{"compound": "Ba2InTe4", "space_group": "P21/m", "system": "neutral In-on-Te antisite (site 2 of 3), 28-atom cell, from the pure elements", "method": "DFT (PBEsol)", "remark": "doubtful: the k-mesh, or the interpolation on it, may be too coarse", "formation energy [eV]": 1.79}
{"compound": "CaY2HfP4", "space_group": "P2/m, no. 10", "system": "Sc substituting for Hf, on 1 of 4 sublattice sites", "method": "hybrid DFT (HSE06)", "substitution energy [eV]": 0.12}